DFT results

Formula & Case & Theory & Remark & Highest occupied electronic level measured from that of the polar Pca2_1 film, with energies lined up at the anions [eV] & Conduction band edge relative to that of the polar Pca21 film, with levels aligned at the anions [eV] \\
\hline
HfO2:Sc (12.5 cat%) in the monoclinic P21/c phase with compensating V_O on 3.12% of sites & polar-phase (001) in-plane lattice, ε∥ = +2%, this phase in its lowest-energy epitaxial orientation, single quasirandom Hf28Sc4O62 supercell & HSE06 on r2SCAN+rVV10 geometries & not checked against measurements & 0.15 & -0.25 \\
Sr-doped, O-deficient tetragonal HfO2 (P42/nmc) with Sr on 6.25% of cation sites and compensating vacancies on 3.12% of O sites & polar-phase (111) in-plane lattice, ε∥ = +2%, this phase in its lowest-energy epitaxial orientation, single quasirandom Hf30Sr2O62 supercell & HSE06 on r2SCAN+rVV10 geometries & not checked against measurements; the polar phase is strongly distorted; the tetragonal cell is distorted, and is tetragonal only on average & 0.00 & 0.32 \\